At the r2SCAN+U level, rhombohedral UNi3O6 in R3 shows a total magnetic moment per atom of 0.20 μ_B/atom.
According to r2SCAN+rVV10, tetragonal cesium hexachlorotungstate(IV) (Cs2WCl6) in I4/mmm has a total magnetic moment per atom of 0.00 μ_B/atom.